Relaxed structures from a DFT study of interstitial O near the interface of amorphous HfO2 on amorphous In2O3

They can include metastable forms and reference structures, such as a clean host or a free molecule. Learned potentials proposed many of the starting structures, and made any amorphous part.

A periodic cell (Hf40In52O159, charge -2), relaxed in HSE06:
251
Lattice="11 0 0 0 11 0 0 0 26.2338" pbc="T T T"
O 7.536 3.757 0.08
O 10.846 9.448 0.12
Hf 5.773 5.252 0.28
Hf 7.637 8.049 0.278
O 9.489 7.13 0.429
O 5.752 9.325 0.406
O 1.104 0.781 0.474
O 3.978 6.257 0.511
In 9.553 0.061 0.598
O 7.559 0.922 0.693
In 1.943 5.561 0.726
O 10.482 4.409 0.815
O 2.502 3.526 0.863
In 0.619 2.686 1.23
O 2.816 9.741 1.179
In 4.107 8.132 1.302
In 5.626 0.269 1.377
O 3.718 1.283 1.622
O 6.625 6.873 1.565
O 8.564 9.387 1.679
O 9.821 1.73 1.88
In 10.848 8.267 1.916
In 7.832 2.753 1.982
O 5.465 4.523 2.132
O 1.791 7.38 2.074
In 2.098 0.163 2.503
O 6.043 1.919 2.66
In 4.159 3.019 2.727
O 1.19 4.924 2.798
In 10.094 5.175 2.857
O 8.095 4.619 3.106
O 0.3 10.043 3.124
O 1.277 1.974 3.217
O 5.615 10.188 3.336
In 6.261 6.019 3.424
O 4.383 7.447 3.373
In 7.494 9.282 3.395
O 10.117 7.159 3.565
In 2.375 6.461 3.832
In 10.246 1.466 3.943
O 8.226 1.982 4.057
O 3.458 4.511 4.203
O 10.366 3.573 4.441
O 7.306 7.558 4.38
O 2.753 10.568 4.524
In 6.34 0.997 4.587
In 1.483 3.675 4.584
O 4.346 2.058 4.67
In 4.315 9.06 4.798
O 7.92 10.487 4.986
In 0.904 9.614 5.095
In 8.2 3.782 5.165
O 2.357 8.033 5.307
O 6.301 5.141 5.354
In 9.08 7.361 5.477
O 1.3 5.585 5.644
O 10.729 0.45 5.673
In 4.758 3.792 5.826
O 9.075 5.418 6.02
In 3.247 0.931 6.117
O 6.695 2.558 6.147
O 5.196 10.845 6.194
O 1.798 2.523 6.301
O 10.423 8.79 6.342
O 4.804 8.024 6.574
In 9.069 10.42 6.665
In 2.653 6.684 7.007
In 10.787 4.94 7.064
In 6.14 6.405 7.111
O 7.754 7.907 7.125
O 4.26 5.292 7.288
In 0.406 1.552 7.533
O 4.229 2.403 7.473
O 9.883 3.056 7.536
O 1.975 10.899 7.565
In 6.082 1.421 7.751
In 5.863 9.391 7.825
O 7.514 10.818 8.077
O 1.637 4.983 8.195
O 10.209 6.459 8.42
O 10.246 10.995 8.371
In 3.044 3.618 8.637
O 7.364 5.189 8.625
O 1.777 7.669 8.576
In 0.463 9.22 8.633
O 4.823 10.984 8.935
In 8.369 7.18 9.06
O 6.072 7.713 9.074
In 8.805 3.486 9.326
O 1.62 2.125 9.384
In 2.783 0.305 9.54
O 6.718 2.418 9.5
O 9.654 8.859 9.741
In 0.79 6.023 9.781
In 8.749 10.793 10.015
O 10.515 4.341 10.085
In 6.131 4.501 10.16
O 4.155 4.139 10.253
O 1.523 9.929 10.398
O 9.385 1.784 10.617
In 5.739 0.848 10.718
O 6.753 10.014 10.832
In 0.466 2.863 11.12
In 5.749 7.999 11.127
O 8.002 7.302 11.185
O 3.775 1.018 11.26
O 7.878 4.257 11.336
O 3.647 7.432 11.252
O 0.525 7.154 11.486
O 1.753 4.785 11.551
O 5.794 5.909 11.709
In 9.765 8.269 11.85
In 2.068 8.587 11.887
In 3.732 5.425 11.99
O 9.059 10.257 12.123
O 6.769 1.255 12.431
In 8.38 2.59 12.428
In 7.702 5.888 12.75
O 1.213 1.754 12.768
In 3.27 2.084 12.933
O 10.302 3.671 12.88
In 0.306 5.511 13
In 7.149 10.311 13.125
O 4.452 3.701 13.158
O 5.882 8.676 13.164
O 0.352 9.079 13.291
O 9.554 6.786 13.431
O 3.198 8.957 13.615
In 10.263 10.751 13.767
O 9.332 1.55 14.001
O 7.243 3.427 14.213
O 4.037 6.107 14.202
O 1.539 4.128 14.335
O 3.752 0.878 14.532
Hf 0.249 2.653 14.551
O 6.692 6.009 14.568
O 8.949 9.348 14.718
Hf 5.455 4.287 14.828
O 0.872 6.547 14.771
Hf 4.664 8.069 14.75
In 2.249 10.356 14.757
O 6.974 0.266 15.102
O 0.623 0.601 15.165
Hf 10.418 7.894 15.251
Hf 7.989 2.116 15.599
O 9.707 3.468 15.622
Hf 2.485 5.55 15.569
O 6.458 8.431 15.793
O 1.064 8.977 15.873
O 3.638 3.895 15.989
O 3.873 9.733 16.105
Hf 4.916 0.622 16.216
O 5.905 2.518 16.24
O 9.227 6.316 16.16
O 3.397 7.25 16.37
Hf 7.225 6.723 16.546
O 9.234 0.631 16.587
O 0.956 2.553 16.628
Hf 8.036 9.963 16.553
O 5.817 5.242 16.701
O 9.623 8.726 17.081
Hf 9.458 4.585 17.259
O 8.084 3.07 17.446
O 1.808 5.146 17.422
Hf 2.353 8.628 17.396
O 6.278 10.687 17.439
Hf 0.131 0.933 17.484
O 3.516 1.16 17.515
Hf 2.631 3.199 17.721
Hf 6.304 3.883 18.044
O 1.203 10.359 18.147
O 7.871 5.445 18.181
O 0.803 7.536 18.188
O 7.057 7.944 18.246
O 4.443 3.358 18.711
O 10.656 4.477 18.798
O 8.479 10.204 18.859
O 1.506 1.787 18.995
O 10.059 1.614 19.095
Hf 10.238 8.723 19.092
O 3.313 9.126 19.157
Hf 6.483 9.818 19.269
Hf 2.927 0.261 19.448
Hf 1.138 5.901 19.407
O 5.869 5.19 19.502
O 4.971 0.093 19.732
O 2.113 4.052 19.658
O 3.101 6.406 19.709
O 9.157 7.278 19.895
Hf 7.138 6.682 20.034
Hf 0.22 2.992 20.204
O 5.777 8.304 20.292
O 7.186 2.1 20.429
Hf 4.086 4.593 20.371
Hf 8.846 0.647 20.53
O 10.413 10.103 20.561
O 0.474 7.64 20.689
Hf 3.897 7.868 20.755
O 3.456 1.686 20.925
O 7.136 10.519 21.121
O 0.15 4.97 21.21
O 8.218 5.208 21.234
O 2.054 10.578 21.166
Hf 5.441 1.296 21.368
O 9.564 2.471 21.45
O 5.147 6.343 21.504
O 5.234 3.461 21.61
Hf 9.793 6.565 21.874
O 1.032 2.514 22.045
O 7.729 7.561 22.005
Hf 7.466 3.495 22.071
O 2.968 4.812 22.065
Hf 0.769 9.265 22.052
O 2.691 8.171 22.287
O 9.06 0.232 22.533
O 4.462 0.071 22.708
Hf 2.526 1.035 22.691
O 9.924 8.495 22.752
Hf 7.944 9.534 22.987
O 6.436 1.929 23.072
Hf 1.24 4.459 23.085
O 0.634 6.462 23.225
O 0.708 0.256 23.304
Hf 10.278 1.736 23.334
Hf 6.305 6.755 23.299
O 6.431 4.733 23.389
O 5.941 8.76 23.43
Hf 4.368 4.351 23.542
O 3.069 2.718 23.744
O 8.514 3.077 23.777
O 9.286 6.089 23.943
O 4.426 6.383 23.952
O 1.057 8.877 24.098
Hf 2.526 7.193 24.162
O 0.003 3.443 24.331
O 7.005 10.761 24.316
Hf 4.967 10.224 24.503
O 2.426 5.114 24.579
O 2.989 0.314 24.714
Hf 10.392 7.698 24.805
O 8.553 8.774 24.83
Hf 7.312 1.664 24.923
O 9.368 1.144 25.079
O 3.47 8.797 25.102
In 9.29 4.464 25.283
O 6.778 6.618 25.312
O 4.856 3.818 25.464
O 5.308 1.045 25.591
Hf 1.768 10.049 25.686
In 3.491 2.16 25.807
O 1.148 7.063 25.766

A periodic cell (Hf40In52O159, charge -2), relaxed in HSE06:
251
Lattice="11 0 0 0 11 0 0 0 26.2338" pbc="T T T"
O 7.522 3.473 0.003
O 10.82 9.418 0.047
Hf 5.354 5.564 0.118
Hf 7.621 8.097 0.287
O 5.743 9.445 0.336
O 0.99 0.765 0.423
In 0.331 2.756 0.374
O 3.622 6.558 0.4
O 9.429 7.126 0.406
In 9.611 0.062 0.645
O 2.244 3.586 0.634
O 7.616 0.821 0.74
O 10.289 4.564 0.684
In 1.726 5.617 0.877
O 2.75 9.844 1.142
In 5.609 0.382 1.346
In 4.116 8.316 1.416
O 3.69 1.43 1.543
O 6.249 7.138 1.51
O 8.576 9.316 1.713
O 9.895 1.874 1.757
In 7.866 2.718 1.939
In 10.73 8.341 1.939
O 5.184 4.709 1.966
O 1.628 7.495 2.142
In 2.021 0.313 2.409
O 6.018 2.035 2.642
In 4.126 3.084 2.741
O 1.123 5.006 2.824
In 10.019 5.163 2.808
O 7.98 4.64 3.019
O 0.162 10.193 3.068
O 5.534 10.238 3.241
In 6.157 6.02 3.33
O 1.348 1.97 3.401
O 4.237 7.52 3.422
In 7.381 9.296 3.37
O 10.005 7.146 3.534
In 10.313 1.535 3.83
In 2.249 6.557 3.877
O 8.253 1.96 3.984
O 3.413 4.54 4.204
O 7.207 7.539 4.301
O 10.307 3.643 4.408
In 6.303 1.022 4.546
O 2.675 10.603 4.478
In 1.446 3.709 4.576
O 4.332 2.064 4.652
In 4.202 9.115 4.851
In 0.811 9.703 5.037
O 7.783 10.479 4.98
In 8.153 3.786 5.094
O 6.237 5.132 5.283
In 8.984 7.366 5.423
O 2.241 8.112 5.362
O 1.268 5.622 5.649
O 10.666 0.529 5.655
In 4.709 3.798 5.811
O 8.993 5.423 6.002
In 3.17 0.965 6.069
O 6.688 2.535 6.106
O 5.094 10.796 6.148
O 10.306 8.835 6.237
O 1.783 2.606 6.361
O 4.703 7.989 6.597
In 9.025 10.49 6.607
In 10.733 4.972 7.029
In 2.629 6.729 7.024
In 6.094 6.381 7.076
O 7.664 7.88 7.08
O 4.219 5.283 7.283
O 4.214 2.4 7.449
In 0.37 1.581 7.531
O 9.868 3.09 7.561
O 1.932 10.933 7.57
In 6.056 1.425 7.734
In 5.819 9.383 7.794
O 7.471 10.816 8.034
O 1.592 5.018 8.192
O 10.202 0.012 8.353
O 10.145 6.447 8.412
In 3.001 3.633 8.587
O 7.32 5.186 8.617
O 1.715 7.699 8.584
In 0.447 9.28 8.641
O 4.806 10.989 8.922
In 8.315 7.194 9.029
O 6.051 7.731 9.071
In 8.797 3.5 9.347
O 1.602 2.141 9.395
In 2.773 0.33 9.537
O 6.698 2.405 9.49
O 9.633 8.861 9.731
In 0.733 6.04 9.767
In 8.726 10.788 10.008
O 10.488 4.36 10.146
In 6.096 4.475 10.143
O 4.116 4.13 10.226
O 1.512 9.956 10.414
O 9.369 1.772 10.621
In 5.737 0.84 10.713
O 6.758 10.014 10.822
In 0.479 2.867 11.133
In 5.735 7.989 11.119
O 7.985 7.293 11.167
O 3.777 0.996 11.271
O 7.845 4.218 11.337
O 3.637 7.423 11.253
O 0.522 7.158 11.481
O 1.742 4.774 11.579
O 5.781 5.894 11.69
In 9.75 8.248 11.84
In 2.061 8.584 11.877
In 3.723 5.407 11.98
O 9.053 10.231 12.137
O 6.758 1.232 12.444
In 8.38 2.56 12.441
In 7.702 5.869 12.711
O 1.229 1.734 12.779
O 10.303 3.634 12.9
In 3.288 2.056 12.951
In 0.295 5.49 13.002
In 7.141 10.294 13.135
O 4.47 3.678 13.153
O 5.879 8.657 13.155
O 0.332 9.031 13.336
O 9.554 6.752 13.409
O 3.194 8.951 13.608
In 10.248 10.713 13.785
O 9.333 1.516 14.02
O 7.252 3.362 14.236
O 4.048 6.085 14.198
O 1.547 4.091 14.353
O 6.724 5.947 14.546
O 3.773 0.862 14.568
Hf 0.266 2.613 14.553
Hf 4.654 8.046 14.74
Hf 5.477 4.236 14.828
O 0.892 6.514 14.77
O 8.944 9.305 14.75
In 2.272 10.341 14.778
O 6.979 0.223 15.141
O 0.622 0.551 15.176
Hf 10.476 7.897 15.249
Hf 8.01 2.075 15.632
O 9.737 3.434 15.637
Hf 2.506 5.512 15.566
O 6.447 8.384 15.773
O 1.138 8.937 15.895
O 3.666 3.848 15.978
O 3.906 9.693 16.113
Hf 4.961 0.576 16.241
O 9.259 6.318 16.154
O 5.937 2.477 16.283
O 3.432 7.204 16.384
Hf 7.247 6.691 16.483
O 9.24 0.592 16.617
O 0.991 2.485 16.634
Hf 8.059 9.901 16.6
O 5.845 5.214 16.697
O 9.727 8.753 17.09
Hf 9.502 4.577 17.247
O 1.838 5.091 17.413
Hf 2.429 8.593 17.427
Hf 0.152 0.869 17.493
O 8.119 3.074 17.46
O 6.298 10.627 17.487
O 3.55 1.084 17.553
Hf 2.663 3.126 17.697
Hf 6.345 3.885 18.062
O 7.899 5.445 18.167
O 0.885 7.484 18.205
O 7.186 7.969 18.18
O 1.163 10.264 18.204
O 4.496 3.312 18.683
O 10.691 4.428 18.784
O 8.514 10.175 18.902
O 1.54 1.706 19.004
O 10.093 1.576 19.094
Hf 10.37 8.738 19.072
O 3.332 9.079 19.225
Hf 6.513 9.753 19.311
Hf 1.192 5.842 19.401
Hf 2.975 0.208 19.507
O 5.898 5.21 19.548
O 2.15 3.975 19.606
O 3.165 6.33 19.737
O 5.019 0.036 19.788
O 9.312 7.226 19.825
Hf 7.3 6.652 19.934
Hf 0.27 2.945 20.191
O 5.81 8.137 20.229
Hf 4.115 4.487 20.342
O 7.258 2.054 20.403
Hf 8.9 0.61 20.53
O 10.492 10.079 20.583
O 0.584 7.619 20.737
O 3.518 1.674 20.926
Hf 3.958 7.732 20.857
O 0.226 4.934 21.177
O 8.299 5.194 21.171
O 7.178 10.48 21.152
O 2.118 10.556 21.261
Hf 5.518 1.288 21.385
O 9.609 2.455 21.445
O 5.331 3.435 21.589
O 5.058 6.251 21.8
Hf 9.838 6.549 21.848
O 7.78 7.583 21.884
O 1.054 2.451 22.05
Hf 7.604 3.46 22.047
O 2.956 4.694 21.97
Hf 0.843 9.198 22.064
O 2.751 8.033 22.398
O 9.161 0.211 22.539
O 4.543 0.091 22.736
Hf 2.612 1.054 22.745
O 9.967 8.506 22.764
O 6.629 1.914 23.042
Hf 7.986 9.55 22.976
Hf 1.286 4.433 23.085
O 0.405 6.299 23.315
Hf 10.35 1.722 23.351
Hf 4.452 4.473 23.424
O 6.569 4.691 23.371
Hf 6.608 6.705 23.377
O 0.827 0.244 23.509
O 6.039 8.691 23.51
O 3.233 2.76 23.665
O 8.713 3.177 23.772
O 8.985 6.22 23.815
O 1.105 8.787 24.105
O 4.747 6.38 24.336
O 7.083 10.773 24.311
O 2.589 5.191 24.378
Hf 2.664 7.232 24.373
O 0.321 3.232 24.467
Hf 5.074 10.263 24.544
O 3.091 0.414 24.77
Hf 10.384 7.695 24.788
O 8.5 8.722 24.818
Hf 7.407 1.719 24.949
O 9.45 1.173 25.114
O 3.509 8.921 25.093
In 8.829 4.791 25.34
O 4.853 3.919 25.4
O 7.039 6.379 25.465
O 5.407 1.147 25.568
Hf 1.747 10.149 25.573
O 1.095 6.984 25.733
In 3.556 2.299 25.764

A periodic cell (Hf40In52O159, charge -1, net moment 1 μB), relaxed in HSE06:
251
Lattice="11 0 0 0 11 0 0 0 26.2338" pbc="T T T"
Hf 5.424 5.556 0.086
O 10.85 9.462 0.098
Hf 7.657 8.087 0.273
O 5.785 9.448 0.344
O 3.684 6.517 0.446
O 1.054 0.772 0.519
O 9.47 7.176 0.46
In 9.612 0.122 0.601
O 7.608 0.879 0.708
O 2.514 3.632 0.834
O 10.607 4.508 0.835
In 1.726 5.638 0.895
O 2.799 9.739 1.23
In 0.68 2.713 1.256
In 5.641 0.372 1.355
In 4.258 8.276 1.416
O 6.321 7.103 1.505
O 3.7 1.347 1.576
O 8.604 9.38 1.719
O 9.855 1.814 1.862
In 7.855 2.762 1.943
O 5.326 4.684 1.935
In 10.7 8.368 2.002
O 1.551 7.416 2.176
In 2.112 0.194 2.534
O 6.021 2.042 2.63
In 4.14 3.112 2.675
O 1.166 4.93 2.887
In 10.074 5.196 2.942
O 8.051 4.651 3.046
O 1.297 2.008 3.232
O 0.223 10.162 3.164
In 6.233 6 3.336
O 5.572 10.227 3.26
O 4.271 7.503 3.423
In 7.436 9.306 3.388
O 10.009 7.18 3.615
In 10.243 1.461 3.921
In 2.303 6.529 3.89
O 8.211 1.984 4.014
O 3.455 4.532 4.193
O 7.215 7.556 4.326
In 6.297 1.022 4.55
O 10.342 3.574 4.452
O 2.705 10.587 4.528
O 4.318 2.052 4.636
In 1.484 3.682 4.625
In 4.259 9.086 4.865
O 7.852 10.502 4.984
In 8.163 3.776 5.145
In 0.85 9.659 5.132
O 6.274 5.123 5.296
O 2.288 8.086 5.374
In 8.983 7.379 5.484
O 10.689 0.496 5.694
O 1.295 5.601 5.663
In 4.735 3.78 5.801
O 9.046 5.417 5.984
In 3.224 0.938 6.119
O 6.676 2.532 6.129
O 5.131 10.779 6.151
O 1.79 2.537 6.335
O 10.342 8.818 6.342
O 4.727 7.978 6.62
In 9.029 10.467 6.657
In 2.65 6.704 7.044
In 10.752 4.958 7.057
In 6.1 6.366 7.101
O 7.675 7.879 7.111
O 4.236 5.258 7.283
O 4.223 2.389 7.457
O 9.866 3.07 7.548
In 0.381 1.564 7.558
O 1.939 10.899 7.562
In 6.069 1.417 7.756
In 5.824 9.368 7.833
O 7.471 10.805 8.062
O 1.611 4.987 8.198
O 10.209 0.004 8.381
O 10.163 6.448 8.423
In 3.025 3.615 8.613
O 7.332 5.172 8.617
O 1.733 7.673 8.599
In 0.422 9.226 8.639
O 4.8 10.978 8.921
In 8.324 7.172 9.057
O 6.053 7.699 9.085
In 8.796 3.481 9.343
O 1.609 2.12 9.389
In 2.76 0.293 9.542
O 6.702 2.397 9.506
O 9.618 8.848 9.739
In 0.756 6.018 9.78
In 8.726 10.783 10.023
O 10.498 4.337 10.113
O 4.131 4.114 10.245
In 6.108 4.475 10.157
O 1.491 9.929 10.409
O 9.372 1.769 10.625
In 5.725 0.828 10.722
O 6.745 10.003 10.825
In 0.468 2.854 11.128
In 5.734 7.979 11.131
O 7.981 7.286 11.184
O 3.763 0.982 11.268
O 7.859 4.226 11.335
O 3.635 7.413 11.253
O 0.51 7.147 11.487
O 1.739 4.771 11.564
O 5.781 5.885 11.706
In 9.745 8.247 11.848
In 2.055 8.57 11.875
In 3.72 5.402 11.984
O 9.046 10.233 12.133
O 6.754 1.23 12.444
In 8.372 2.562 12.434
In 7.699 5.862 12.731
O 1.218 1.73 12.775
In 3.278 2.058 12.938
O 10.297 3.641 12.889
In 0.291 5.492 13
In 7.14 10.291 13.137
O 4.457 3.677 13.158
O 5.874 8.659 13.161
O 0.322 9.037 13.327
O 9.546 6.757 13.423
O 3.185 8.945 13.603
In 10.245 10.724 13.775
O 9.324 1.525 14.012
O 7.242 3.387 14.226
O 4.036 6.085 14.195
O 1.539 4.101 14.338
Hf 0.255 2.624 14.543
O 3.761 0.865 14.554
O 6.7 5.967 14.556
Hf 4.651 8.049 14.734
O 8.928 9.322 14.736
Hf 5.46 4.248 14.828
O 0.876 6.523 14.771
In 2.259 10.348 14.752
O 6.962 0.239 15.134
O 0.614 0.565 15.172
Hf 10.45 7.9 15.239
Hf 7.996 2.091 15.616
O 9.724 3.446 15.625
Hf 2.49 5.52 15.554
O 6.442 8.4 15.78
O 1.111 8.956 15.879
O 3.65 3.858 15.978
O 3.887 9.701 16.099
Hf 4.949 0.584 16.223
O 9.237 6.323 16.152
O 5.921 2.489 16.274
O 3.419 7.209 16.374
Hf 7.228 6.7 16.489
O 9.228 0.606 16.599
O 0.977 2.507 16.625
Hf 8.043 9.923 16.584
O 5.829 5.22 16.706
O 9.692 8.754 17.083
Hf 9.484 4.584 17.236
O 8.103 3.082 17.447
O 1.818 5.109 17.405
Hf 2.409 8.601 17.388
Hf 0.137 0.883 17.467
O 3.533 1.099 17.537
O 6.278 10.634 17.477
Hf 2.653 3.141 17.687
Hf 6.332 3.883 18.06
O 7.887 5.452 18.173
O 0.862 7.507 18.195
O 7.127 7.955 18.203
O 1.125 10.269 18.206
O 4.477 3.333 18.686
O 10.669 4.448 18.781
O 8.492 10.185 18.882
O 1.523 1.718 18.994
O 10.07 1.593 19.057
Hf 10.369 8.784 19.059
O 3.338 9.096 19.167
Hf 6.487 9.753 19.299
Hf 1.173 5.859 19.371
Hf 2.962 0.221 19.472
O 2.135 3.999 19.595
O 5.903 5.199 19.566
O 3.132 6.375 19.729
O 4.996 0.041 19.777
O 9.26 7.292 19.825
Hf 7.271 6.658 19.926
Hf 0.247 2.957 20.16
Hf 4.089 4.541 20.327
O 5.793 8.155 20.277
O 7.216 2.078 20.395
Hf 8.868 0.628 20.498
O 10.474 10.121 20.584
O 0.529 7.648 20.733
Hf 3.885 7.824 20.819
O 3.481 1.668 20.918
O 7.157 10.478 21.131
O 0.225 4.972 21.169
O 8.328 5.207 21.156
O 2.174 10.49 21.225
Hf 5.481 1.3 21.372
O 9.606 2.455 21.4
O 5.271 3.448 21.581
O 4.974 6.296 21.747
Hf 9.829 6.614 21.775
O 1.052 2.48 22.03
Hf 7.535 3.499 22.021
O 2.95 4.679 21.971
O 7.792 7.526 21.981
Hf 0.808 9.274 22.098
O 2.693 8.001 22.405
O 9.091 0.235 22.51
O 4.502 0.114 22.739
Hf 2.576 1.041 22.708
O 9.951 8.518 22.784
O 6.526 1.948 23.044
Hf 1.26 4.415 23.032
Hf 7.962 9.569 22.977
O 0.756 0.223 23.3
Hf 10.312 1.718 23.297
O 6.523 4.764 23.299
O 0.357 6.356 23.289
Hf 6.36 6.778 23.292
Hf 4.409 4.41 23.43
O 5.962 8.772 23.425
O 3.139 2.748 23.711
O 8.621 3.102 23.697
O 9.411 6.066 23.987
O 1.124 8.855 24.147
O 4.619 6.348 24.3
O 7.055 10.786 24.303
O 0.104 3.388 24.353
O 2.499 5.18 24.387
Hf 2.666 7.238 24.377
Hf 5.043 10.288 24.533
O 3.011 0.388 24.763
O 8.535 8.774 24.827
Hf 7.384 1.735 24.922
Hf 10.416 7.802 24.859
O 9.416 1.145 25.046
O 3.545 8.901 25.135
In 9.411 4.363 25.314
O 6.937 6.574 25.311
O 4.9 3.889 25.383
O 5.374 1.141 25.569
O 1.121 7.018 25.739
Hf 1.803 10.107 25.723
In 3.556 2.264 25.777
O 7.734 3.522 26.21

A periodic cell (Hf40In52O158), relaxed in r2SCAN:
250
Lattice="11 0 0 0 11 0 0 0 26.2338" pbc="T T T"
O 7.727 3.59 0.023
Hf 5.383 5.306 0.115
Hf 7.66 8.052 0.244
O 10.902 9.492 0.224
O 5.849 9.384 0.308
O 1.472 0.804 0.376
O 9.489 7.124 0.424
In 9.421 10.96 0.468
In 1.692 5.463 0.628
O 7.546 0.936 0.672
O 3.761 6.317 0.693
O 10.787 4.389 0.774
O 2.584 3.531 1.132
In 0.652 2.548 1.197
In 5.717 0.275 1.418
In 4.413 8.173 1.382
O 2.721 9.417 1.39
O 3.806 1.153 1.712
O 8.584 9.384 1.684
O 9.886 1.583 1.773
O 6.576 7.359 1.909
In 7.955 2.76 1.982
O 5.532 4.619 2.017
In 10.638 8.292 1.989
O 0.912 6.464 2.485
In 2.229 0.042 2.591
O 6.108 1.999 2.708
In 4.207 3.04 2.658
O 8.284 4.595 3.119
O 1.329 1.853 3.209
O 0.333 10.013 3.249
O 5.689 10.118 3.312
In 6.569 5.832 3.392
O 4.125 7.561 3.426
In 7.478 8.921 3.378
In 10.216 5.425 3.555
O 9.552 7.507 3.651
In 10.291 1.18 3.805
O 8.318 1.831 4.029
In 2.428 6.47 3.982
O 3.317 4.478 4.1
O 10.448 3.383 4.273
In 6.425 0.861 4.552
O 4.27 2.029 4.646
In 1.521 3.434 4.64
O 2.791 10.495 4.622
O 6.915 7.446 4.742
In 4.415 9.061 4.88
O 8.006 10.242 4.946
O 0.902 5.449 5.14
In 8.364 3.55 5.299
O 6.423 4.888 5.317
In 0.944 9.629 5.288
O 2.266 7.943 5.522
O 10.76 0.5 5.715
O 9.204 5.487 5.681
In 8.941 7.548 5.685
In 4.79 3.708 5.775
O 6.77 2.353 6.122
In 3.302 0.878 6.194
O 5.231 10.756 6.182
O 1.861 2.576 6.472
O 10.427 8.86 6.544
O 4.741 8.021 6.726
In 9.055 10.542 6.68
In 6.197 6.376 6.905
In 10.771 5.037 7.016
O 4.316 5.295 7.15
O 9.719 3.128 7.284
In 2.916 6.927 7.283
O 7.667 7.955 7.272
O 4.276 2.404 7.462
In 0.356 1.606 7.559
O 1.939 10.857 7.554
In 6.09 1.406 7.807
O 1.686 5.171 7.963
In 5.874 9.366 7.978
O 7.502 10.823 8.108
O 10.203 0.094 8.423
O 10.154 6.526 8.37
In 2.973 3.647 8.511
O 7.366 5.204 8.524
In 0.377 9.239 8.675
O 1.795 7.746 8.779
O 4.78 0.001 8.956
In 8.297 7.174 9.168
O 6.019 7.671 9.189
O 1.603 2.154 9.338
In 8.752 3.515 9.255
O 6.686 2.469 9.524
In 2.731 0.311 9.571
In 0.786 6.035 9.744
O 10.621 4.249 9.751
O 9.581 8.881 9.765
In 8.708 10.847 10.043
O 4.09 4.279 10.113
In 6.095 4.586 10.108
O 1.419 9.998 10.46
O 9.37 1.86 10.589
In 5.683 0.91 10.787
O 6.733 10.085 10.843
In 0.424 2.883 11.088
O 7.919 4.349 11.23
In 5.721 8.026 11.214
O 3.704 1.096 11.274
O 7.952 7.336 11.27
O 3.613 7.443 11.253
O 1.692 4.792 11.478
O 0.461 7.158 11.474
O 5.768 5.893 11.752
In 9.726 8.313 11.891
In 2.034 8.597 11.899
In 3.686 5.426 11.96
O 9.075 10.339 12.115
In 8.364 2.683 12.393
O 6.763 1.34 12.473
O 1.112 1.733 12.765
O 10.287 3.739 12.815
In 7.673 5.874 12.826
In 3.174 2.147 12.976
In 0.287 5.568 13.007
O 4.444 3.715 13.123
O 5.888 8.774 13.192
In 7.192 10.389 13.177
O 0.334 9.088 13.307
O 9.517 6.826 13.477
O 3.206 8.921 13.636
In 10.336 10.863 13.699
O 9.319 1.642 13.993
O 7.279 3.671 14.173
O 3.978 6.104 14.18
O 1.562 4.143 14.277
O 3.753 0.924 14.533
Hf 0.229 2.711 14.571
O 6.526 6.24 14.577
Hf 4.729 8.054 14.749
O 8.966 9.477 14.7
Hf 5.393 4.386 14.806
O 0.834 6.565 14.805
In 2.287 10.379 14.754
O 6.978 0.382 15.121
O 0.646 0.659 15.178
Hf 10.414 7.982 15.246
Hf 7.983 2.246 15.577
O 9.712 3.588 15.611
Hf 2.459 5.598 15.581
O 6.511 8.559 15.828
O 1.085 9.014 15.868
O 3.627 3.943 15.986
O 3.912 9.777 16.11
Hf 4.95 0.675 16.207
O 5.91 2.627 16.178
O 9.207 6.398 16.181
O 3.43 7.265 16.368
O 9.243 0.765 16.583
O 0.957 2.627 16.637
Hf 7.229 6.828 16.565
Hf 8.07 10.085 16.556
O 5.807 5.343 16.696
O 9.648 8.815 17.073
Hf 9.464 4.663 17.291
O 8.069 3.161 17.448
Hf 2.401 8.668 17.376
Hf 0.161 0.981 17.476
O 3.573 1.23 17.531
O 1.824 5.197 17.457
O 6.307 10.774 17.466
Hf 2.654 3.253 17.747
Hf 6.285 4.013 18.037
O 1.261 10.413 18.139
O 7.873 5.522 18.216
O 0.839 7.591 18.206
O 7.073 7.995 18.287
O 4.454 3.458 18.729
O 10.66 4.527 18.841
O 8.508 10.245 18.855
O 1.553 1.832 19.008
O 10.097 1.635 19.095
Hf 10.283 8.76 19.084
O 3.399 9.168 19.097
Hf 6.499 9.828 19.273
Hf 2.968 0.286 19.426
Hf 1.147 5.951 19.435
O 5.843 5.334 19.524
O 2.143 4.112 19.712
O 5.005 0.127 19.754
O 3.096 6.485 19.802
O 9.204 7.329 19.922
Hf 7.197 6.737 20.05
Hf 0.26 3.016 20.227
O 5.791 8.308 20.344
Hf 4.082 4.691 20.417
Hf 8.904 0.618 20.516
O 7.251 1.997 20.547
O 10.495 10.11 20.561
O 0.523 7.622 20.733
Hf 3.88 8.001 20.792
O 3.484 1.697 20.966
O 7.188 10.435 21.13
O 8.311 5.179 21.172
O 2.214 10.438 21.154
O 0.208 4.975 21.286
Hf 5.448 1.295 21.395
O 9.617 2.483 21.432
O 5.365 3.5 21.456
O 5.045 6.413 21.663
Hf 9.84 6.553 21.91
Hf 7.569 3.512 21.999
O 1.094 2.497 22.053
O 7.739 7.481 22.063
Hf 0.816 9.252 22.09
O 3.119 4.676 22.241
O 2.766 8.095 22.42
O 9.084 0.209 22.508
O 4.526 0.014 22.675
Hf 2.549 0.953 22.697
O 9.943 8.486 22.782
Hf 7.957 9.528 22.974
O 0.698 0.195 23.146
Hf 1.305 4.415 23.138
Hf 10.29 1.699 23.301
O 6.074 2.211 23.272
O 0.686 6.459 23.312
Hf 6.219 6.716 23.322
O 6.596 4.751 23.355
Hf 4.641 3.957 23.481
O 6.007 8.712 23.542
O 8.501 2.972 23.69
O 3.061 2.601 23.857
O 9.326 6.099 24.002
O 1.094 8.882 24.126
O 7.002 10.877 24.171
O 10.998 3.396 24.303
O 4.495 6.019 24.266
Hf 2.59 7.102 24.266
Hf 4.989 10.211 24.512
O 2.988 0.077 24.635
O 2.212 5.09 24.803
Hf 10.432 7.716 24.824
Hf 7.273 1.743 24.948
O 8.625 8.909 24.905
O 9.377 1.143 25.045
O 3.587 8.672 25.197
In 9.384 4.425 25.306
O 4.892 3.62 25.517
O 6.728 6.575 25.48
O 5.259 0.973 25.631
Hf 1.857 9.838 25.794
In 3.372 1.962 25.9
O 1.232 7.299 25.913
